Calculations on the (151) surface of In5Pb (space group Cmmm) with r2SCAN meta-GGA yield a surface energy of 0.4 J/m2.
With r2SCAN+rVV10, we obtain for NiPtF6 (space group R-3, rhombohedral) a density of 6.62 g/cm³, an energy above competing phases of -88 meV/atom and a cohesive energy of 3.90 eV/atom. Experimentally, it has a density of 6.35 g/cm³ (LiSbF6 type, powder).
With r2SCAN meta-GGA, we obtain for chalcopyrite CuAlSe2 (space group I-42d, tetragonal) a density-of-states mass of the electrons of 0.16 mₑ, a density-of-states mass of the holes of 1.02 mₑ, an electrons' least distance to the next band, among the states near their edge of 0.53 eV, an electron mass in the lightest direction of 0.16 mₑ, an electron mass in the heaviest direction of 0.17 mₑ and a distance from the electrons' edge to the other spin's of 0.00 eV.
With the study of adsorption in HSE06 (starting from r2SCAN's structures), we obtain for the (101) surface of Ba6Ga2O8(O2) (space group I4/m, tetragonal) (remark: at this coverage) an adsorption energy of H by HSE06 of 0.24 eV.
Calculations on the (112) surface of TiAl3-type Pd3In (space group I4/mmm, tetragonal) with r2SCAN meta-GGA (remark: on (112), O next to In, H to Pd) yield a barrier to splitting adsorbed H2O in r2SCAN of 1.14 eV, a barrier to splitting gaseous H2O in r2SCAN of 0.77 eV and a transition-state energy for splitting H2O in r2SCAN of 0.768 eV.
Calculations on HfMoN (space group P4/nmm, tetragonal) with r2SCAN meta-GGA yield a formation energy of -1.3 eV/atom.
With r2SCAN+rVV10, we obtain for the (110) surface of TaMo (space group Cmmm, orthorhombic) a surface energy of 3.5 J/m2.
Calculations on La17TmSc6O36 (space group P1, triclinic) with HSE06 hybrid DFT yield a formation energy of -3.6 eV/atom.
Calculations on Rb2Na16Ba (space group R3m, rhombohedral) with r2SCAN+rVV10 yield a density of 1.32 g/cm³, an energy above competing phases of 24 meV/atom, a cohesive energy of 1.14 eV/atom and a states at Fermi level of 0.53 per eV per atom.
With r2SCAN meta-GGA, we obtain for the point defect Vac_Ir⁰ in Ir3Ga5 (space group P-4n2, tetragonal) a change of the net moment by a vacancy of 0.00 μB.
Calculations on Y2GeS (space group R-3m, rhombohedral) with r2SCAN meta-GGA yield a net magnetic moment of 0.0 μB/atom.
Calculations on Cu2IrO6 (space group Pnnm, orthorhombic) with r2SCAN meta-GGA yield a formation energy of -0.6 eV/atom.